Calculated properties

a 3-layer stack of H-MoTe2 in AbA BcB CbC stacking (sites lettered from the bottom, anions in capitals) was studied in rev-vdW-DF2 with spin-orbit coupling (remark: not checked against measurements), where its share of the conduction band minimum on layer 2 from the bottom equals 44 % and its share of the conduction band minimum on layer 3 from the bottom equals 25 %.

3L WSe2 (AbA CaC AbA) (sites lettered from the bottom, anions in capitals) was studied in r²SCAN+rVV10 (remark: not checked against measurements), where its share of the conduction band minimum on layer 2 from the bottom equals 55 % and its share of the conduction band minimum on layer 3 from the bottom equals 22 %.